{"formula": "NH2/NH-terminated β-Si3N4(0001) with 6.0 NH2 nm⁻² and 6.0 NH nm⁻²", "case": "N atom (in C3H9AlNO; bonded to 2 H and Al) of the adsorbed product of the step N-AlMe(OiPr)* + NH3 → N-Al(NH2)(OiPr)* + CH4 (earlier: AlMe2(OiPr) monomer binds at N-H and loses Me as CH4), coverage = 0.67/nm2", "xc": "PBEsol ΔSCF on r2SCAN+rVV10 geometries", "remark": "its lab check passed, but had no case like this; the product may have lower forms", "EB(N 1s) (adsorbate-free surface E_vac = 0, calibrated to one experimental line) [eV]": 401.54, "EB(N 1s) − EB(substrate N 1s) [eV]": 0.99}
{"formula": "bare (110)-oriented molybdenum surface", "case": "N atom (in H3N2; bonded to 2 H and N, and to Mo of the surface) of the adsorbed product of the step N2H4 → NHNH2* + H* (N2H4 dissociates at a bond to H), coverage = 0.89/nm2", "xc": "RPBE ΔSCF on r2SCAN+rVV10 geometries", "remark": "the product may have lower forms", "Fermi-referenced N 1s XPS binding energy calibrated to a single measured peak [eV]": 400.48}
{"formula": "bare (110)-oriented tungsten surface", "case": "N atom (in C6H18N3Ti; bonded to 2 C and Ti, and to W of the surface; one of 2 alike) of the adsorbed product of the step Ti(NMe2)4 → Ti(NMe2)3* + NMe2*, coverage = 0.88/nm2", "xc": "r2SCAN ΔSCF on r2SCAN+rVV10 geometries", "remark": "its lab check passed, but had no case like this; the product may have lower forms", "Fermi-referenced N 1s XPS binding energy calibrated to a single measured peak [eV]": 398.42}
{"formula": "(101) face of alpha-cristobalite SiO2 carrying 4.9 hydroxyls per square nanometre as single silanols", "case": "N atom (in C9H16HfN2; bonded to 2 C and Hf; accepting an H bond from O) of the adsorbed product of the step O-Hf(C5H5)(NMe2)2* + H → O-Hf(C5H5)(NMe2)(NMeCH2)* + H2 (earlier: HfCp(NMe2)3 binds at O-H and loses NMe2 as HNMe2), coverage = 0.61/nm2", "xc": "HSE06 ΔSCF on r2SCAN+rVV10 geometries", "remark": "its lab check passed, but had no case like this; the product may have lower forms", "EB(N 1s) (adsorbate-free surface E_vac = 0, calibrated to one experimental line) [eV]": 403.57}
{"formula": "hydroxylated monoclinic HfO2(-111), with 2.3 terminal OH and 2.3 bridging OH per nm²", "case": "N atom (in C6H18N3Zr; bonded to 2 C and Zr) of the adsorbed product of the step O-H* + Zr(NMe2)4 → O-Zr(NMe2)3* + HNMe2, coverage 0.76 per nm²", "xc": "PBEsol ΔSCF on r2SCAN+rVV10 geometries", "remark": "its lab check passed, but had no case like this; the product may have lower forms", "EB(N 1s) (adsorbate-free surface E_vac = 0, calibrated to one experimental line) [eV]": 402.89}
{"formula": "clean amorphous InGaZnO4 surface", "case": "N atom (bonded to 3 H, and to Zn of the surface; donating an H bond to O) of intact adsorbed NH3, coverage = 0.86/nm2", "xc": "r2SCAN ΔSCF on r2SCAN+rVV10 geometries", "remark": "its lab check passed, but had no case like this; one small patch, and a learned potential made the glass", "EB(N 1s) (adsorbate-free surface E_vac = 0, calibrated to one experimental line) [eV]": 406.65}
{"formula": "(10-10)-oriented AlN whose outermost Al atoms each carry one NH2 and whose outermost N atoms each carry one H", "case": "surface N atom (bonded to 2 H and Al, and to Hf of the adsorbate; donating 2 H bonds to N; level with the adsorbate-free surface's top heavy atom) beside the adsorbed product of the step N-H* + N-Hf(NH2)3* → (N)2Hf(NH2)2* + NH3 (earlier: HfCl4 binds at N-H and loses Cl as HCl, then NH3 replaces the grafted group's Cl with NH2, releasing HCl (three times)), coverage = 1.08/nm2", "xc": "HSE06 ΔSCF on r2SCAN+rVV10 geometries", "remark": "its lab check passed, but had no case like this; the product may have lower forms", "EB(N 1s) (adsorbate-free surface E_vac = 0, calibrated to one experimental line) [eV]": 402.41, "EB(N 1s) − EB(substrate N 1s) [eV]": 1.47}
{"formula": "Ru(0001) with a quarter monolayer of atomic oxygen adsorbed at hcp hollows in a (2×2) arrangement", "case": "N atom (bonded to 3 H, and to Ru of the surface) of intact adsorbed NH3, coverage = 0.99/nm2", "xc": "RPBE ΔSCF on r2SCAN+rVV10 geometries", "Fermi-referenced N 1s XPS binding energy calibrated to a single measured peak [eV]": 400.13}
{"formula": "bare CoSi2(111) slab whose topmost trilayer is Si–Co–Si", "case": "N atom (bonded to 3 Si, and to Si of the surface) of intact adsorbed trisilylamine, coverage = 0.91/nm2", "xc": "PBEsol ΔSCF on r2SCAN+rVV10 geometries", "remark": "its lab check passed, but had no case like this; at best metastable, as a reacted form is lower", "Fermi-referenced N 1s XPS binding energy calibrated to a single measured peak [eV]": 398.74}
{"formula": "amorphous Al2O3 with a surface OH density of 7.2 nm⁻²", "case": "N atom (in C12H31N4W; bonded to C and W; one of 2 alike) of reacted W(NtBu)2(NMe2)2 (turned into C12H31N4W (with H from the slab, on O)), coverage = 0.45/nm2", "xc": "PBEsol ΔSCF on r2SCAN+rVV10 geometries", "remark": "its lab check passed, but had no case like this; one small patch, and a learned potential made the glass; the surface is metastable, as it has a lower form; other products may be lower", "EB(N 1s) (adsorbate-free surface E_vac = 0, calibrated to one experimental line) [eV]": 402.76}
{"formula": "Al2O3/Al0.25Ga0.75N(0001)", "case": "mean line of the regular N atoms inside the Al0.25Ga0.75N in a stack", "xc": "HSE06 ΔSCF", "remark": "one small model of the interface; the glass has partly ordered", "E_VBM(Al0.25Ga0.75N) − ECL(N 1s), calibrated to one measured line [eV]": 395.01}
{"formula": "GaN(10-10), with one NH2 on each top Ga and one H on each top N", "case": "N atom (in C6H6N; bonded to H and C, and to Ga of the surface; accepting an H bond from N, donating an H bond to N) of the adsorbed product of the step NH2* + aniline → NHPh* + NH3, coverage 1.01 per nm²", "xc": "r2SCAN ΔSCF on r2SCAN+rVV10 geometries", "remark": "its lab check passed, but had no case like this; the product may have lower forms", "EB(N 1s) (adsorbate-free surface E_vac = 0, calibrated to one experimental line) [eV]": 401.99, "EB(N 1s) − EB(substrate N 1s) [eV]": 0.92, "initial-state contribution to the N 1s core-level shift relative to the substrate peak [eV]": -0.02, "relaxation contribution to the N 1s chemical shift with respect to the substrate peak [eV]": 0.94}